Simulation summary

| Crystal | Space group | System | Functional | Remark | ΔE_seg (site adjacent to the fault plane, nearest position, negative = segregation favored) [eV] |
|---|---|---|---|---|---|
| Ru | P63/mmc | Sb on Ru's site at the I1 stacking fault on (0001) | r2SCAN meta-GGA | not checked against measurements; the reference site may not be converged | -0.541 |